{"formula": "LiAgNpBr6", "sg": "P-31c", "xc": "r2SCAN+U", "Ag 4d electron count per atom (filled states)": 9.9, "normalized first moment of the occupied Ag 4d projected density of states about the VBM [eV]": -1.80, "Np 6d electron count per atom (filled states)": 2.2, "Np 5f electron count per atom (filled states)": 3.8, "normalized first moment of the occupied Np 5f projected density of states about the VBM [eV]": -1.33, "Br 4p electron count per atom (filled states)": 5.4}